Computed values

ScZr2Ge6 (P6/mmm) by HISS => calculated E_gap 0.0 eV
ZnTi3C (P63/mmc) by DFT (PBEsol) => incompressibility 132 GPa
Sn2Te3 (P-3m1) by rVV10 => lowest ω_opt(Γ) (< 0 if imaginary) 35.47 cm^-1
WVTaSi6 (Fmm2) by DFT (PBEsol) => V/N 13 Å3/atom
ZnBeS2 (P-4m2), -3% (001) biaxial strain by DFT (r2SCAN) => V/N 16 Å3/atom
MgCaSrS3 (C2/c) by DFT (r2SCAN) (remark: without LO-TO splitting) => maximum zone-center phonon frequency (no LO-TO splitting) 298 cm^-1
TiAgAl6 (P4/mmm) by DFT-LDA (remark: doubtful: it includes the strain energy of another functional's geometry) => formation energy -0.1 eV/atom
InVSbF6 (P3) by r²SCAN+rVV10 => formation energy -2.5 eV/atom
Pb2PtRhTi2 (P-6m2), at the lattice parameters of Ti2RhPtAl2 by hybrid DFT (HSE06) (remark: without LO-TO splitting) => maximum zone-center phonon frequency (no LO-TO splitting) 284 cm^-1
hafnon (hafnium(IV) silicate) by r²SCAN+D3(BJ)-ATM => formation energy -3.5 eV/atom; vs expt.: formation enthalpy -2050.6 kJ/mol (hafnon (zircon structure), 298 K, drop solution calorimetry)
Al3Fe4 (I4/mmm), ε = +4.5% along [001], all other strain components zero by MEAM (force field) => E(ε) − E(0) 12.34 meV per atom, uniaxial stress (tension positive) 6.658 GPa
AlPtF6 (C2/m) by rVV10 => calculated E_gap 0.0 eV
dicalcium germanate (Pbam), at the lattice parameters of Ca2SnO4 by DFT (r2SCAN) => average distance from each atom to its closest neighbor 2.073 Å, Ge-site bond length averaged over the 6 nearest neighbours 2.019 Å
Mo3WSe8 (P-6m2), under uniaxial strain of +1.5% in the [11-20] direction by r²SCAN+D3(BJ) => strain averaged over the two transverse directions -0.300 %
PdMoV (P4/nmm) by rMS-RPBEl => V/N 15 Å3/atom
GaAgSTe (I212121) by rev-vdW-DF2 => V/N 26 Å3/atom
KTaAs2 (I-42d), +1.6% biaxial strain in the (001) plane by DFT (PBEsol) => E(ε) − E(0) 1.553 meV per atom, mean in-plane normal stress in the tension-positive convention 0.472 GPa
molybdic anhydride (Pnna) by rVV10 => calculated E_gap 1.9 eV; vs expt.: MoO3 (α, orthorhombic): band gap 3.0 eV (bulk, approximate value)
europium disilicide (I4/mmm) by DFT (PBEsol) => crystallographic density Dx 5.150 g/cm³, average distance from each atom to its closest neighbor 2.448 Å, lattice parameter a 4.108 Å, length of lattice vector c 7.954 Å, d_avg (Si site to first-shell neighbours) 2.245 Å; vs expt.: EuSi2 (tetragonal, I41/amd): density 5.46 g/cm³
gray elemental selenium, -2.25% (10-10) biaxial strain by r²SCAN+D3(BJ) => E(ε) − E(0) 3.960 meV per atom, mean in-plane normal stress in the tension-positive convention -1.010 GPa
iron monoboride (P-6m2), +0.75% (11-20) biaxial strain by PET-OMAD-S (machine-learned potential) (remark: without LO-TO splitting) => maximum zone-center phonon frequency (no LO-TO splitting) 652 cm^-1
PtBaGe3 (I4mm) by PBEsol+SOC => calculated E_gap 0.0 eV
GeS (P3m1), +2% biaxial strain in the (0001) plane, other dimensions held by r²SCAN+rVV10 => E(ε) − E(0) 5.979 meV per atom, mean in-plane normal stress in the tension-positive convention 2.067 GPa
PbCd4Se5 (Imm2) by DFT (PBEsol) => lowest ω_opt(Γ) (< 0 if imaginary) 16.89 cm^-1, mean high-frequency relative permittivity 7.684, orientationally averaged refractive index in the long-wavelength limit 2.772
Ga3Nb3Ti3Zr2Hf (Cmm2) by DFT (PBEsol) => electronic density of states near the Fermi level (within about 0.4 eV) 1.044 states/eV per atom, modulus of rigidity (Hill average) 42.97 GPa, Young's modulus (Voigt–Reuss–Hill average) 116.0 GPa, highest phonon frequency at q = 0 for the cell used in the calculation 243.2 cm^-1, ΔE_mix vs. P4mm HfTiNbGa and P4mm ZrTiNbGa 0.257 meV per atom, polycrystalline Poisson's ratio ν (Hill average) 0.350
Sn2AgMgSr (I-4m2), under uniaxial strain of +3% in the [001] direction by HSE03 => electronic density of states near the Fermi level (within about 0.2 eV) 0.208 states/eV per atom, E(ε) − E(0) 5.664 meV per atom, uniaxial stress (tension positive) 2.251 GPa
LaCo2SiAs (I4mm) by PBEsol+DMFT => largest long-lived d-shell local moment in the paramagnetic state 0.442 Bohr magnetons, largest instantaneous d-shell magnetic moment 1.431 Bohr magnetons, mass enhancement m*/m 1.774
AlZnNi3Ca (P2/m), under uniaxial strain of -1% in the [100] direction by DFT (r2SCAN) => lowest ω_opt(Γ) (< 0 if imaginary) 123.6 cm^-1
Ni2Pd2GeSi (P4mm) by WC => V/N 13 Å3/atom
BiSc4Ag2AsSe4 (C222) by r²SCAN+rVV10+SOC (remark: doubtful) => conduction-band effective mass 1.06 m0
K3AuSeS (R3c) by DFT (r2SCAN) => lowest ω_opt(Γ) (< 0 if imaginary) 50.03 cm^-1, mean high-frequency relative permittivity 3.432, orientationally averaged refractive index in the long-wavelength limit 1.853, ne − no 0.342
kesterite Cu2ZnGeS4 (I-4), -1.5% biaxial strain in the (110) plane by MACE-MPA-0+D3(BJ) (machine-learned potential) => lowest ω_opt(Γ) (< 0 if imaginary) 71.52 cm^-1